| crystal | case | theory | remark | result |
|---|---|---|---|---|
| bixbyite yttrium(III) oxide | vacancy–Hf defect pair (Vac_O–Hf_Y), -1 charge state, on the yttrium site with 6 oxygen neighbors between 2.25 and 2.33 Å | r²SCAN | such values missed their lab check | initial-state O 1s binding-energy shift from the perfect crystal (one atom 2.2 Å from the defect's centre) 0.10 eV; initial-state O 1s binding-energy shift from the perfect crystal (one atom 2.3 Å from the defect's centre) -0.16 eV; initial-state O 1s binding-energy shift from the perfect crystal (one atom 2.4 Å from the defect's centre) -0.02 eV; initial-state O 1s binding-energy shift from the perfect crystal (one atom 2.6 Å from the defect's centre) 0.07 eV; initial-state O 1s binding-energy shift from the perfect crystal (one atom 3.1 Å from the defect's centre) -0.09 eV; initial-state O 1s binding-energy shift from the perfect crystal (one atom 3.4 Å from the defect's centre) -0.11 eV |
| monoclinic hafnium dioxide | vacancy–Y defect pair (Vac_O–Y_Hf), +1 charge state, on the oxygen site with 3 hafnium neighbors between 2.04 and 2.14 Å | r²SCAN | such values missed their lab check | initial-state O 1s binding-energy shift from the perfect crystal (one atom 3.1 Å from the defect's centre, the 2nd highest in value of 3 sorts there) 0.26 eV; initial-state O 1s binding-energy shift from the perfect crystal (one atom 3.1 Å from the defect's centre, the highest in value of 3 sorts there) 0.44 eV; initial-state O 1s binding-energy shift from the perfect crystal (one atom 3.2 Å from the defect's centre, the lower in value of 2 sorts there) 0.02 eV; initial-state O 1s binding-energy shift from the perfect crystal (one atom 3.2 Å from the defect's centre, the higher in value of 2 sorts there) 0.78 eV; initial-state O 1s binding-energy shift from the perfect crystal (one atom 3.3 Å from the defect's centre) 0.22 eV; initial-state O 1s binding-energy shift from the perfect crystal (one atom 4.1 Å from the defect's centre) 0.21 eV |